First-principles data

compound	space group	system	theory	remark	transition level above valence band (0/-1) [eV]	transition level below conduction band (0/-1) [eV]
zinc-blende InP	F-43m	Ir on In's site, net spin 2 μB at charge 0 and 3 μB at charge -1	HSE	the spin is unsure	1.03	0.32